First-principles data

With PBE, we obtain for Ga3PAs2 (1 0 0) (No. 44) (7.9 Å thick) a computed E_g of 1.07 eV.
With RPBE, we obtain for a film with its surfaces parallel to the (100) planes of W2MoSi6 (~12 Å slab cut parallel to {112} of the tetragonal parent structure, with Al occupying the outermost Si sites) a computed E_g of 0.00 eV.
Calculations on a (100) film of PaSb2 (about 9 Å thick, with P for the outermost Sb) with HSEsol yield a computed E_g of 0.35 eV.
Calculations on In3AsSb2 (11-20) (No. 156) (4.5 Å thick) with LDA yield a computed E_g of 1.25 eV.